DFT results

Task: estimate the r2SCAN meta-GGA result for an O atom (bonded to 3 Ga; 3.39 Å from the defect) at an O vacancy holding one H (charge +1; as H on metal; the missing O was bonded to 3 Ga; nearest metals Ga at 1.7 Å, Ga at 1.9 Å, Ga at 2.5 Å, Ga at 3.1 Å and Ga at 3.5 Å) in am-Ga2O3 (remark: not checked against measurements; a learned potential made the glass; without the cell's charged background, about 0.2 eV higher per unit of positive charge; with the core hole its sign may differ).
Answer: initial-state O 1s binding energy relative to the average for oxygen in the defect-free film -0.11 eV and initial-state O 1s core-level binding energy shift relative to the same atom in the defect-free structure -0.25 eV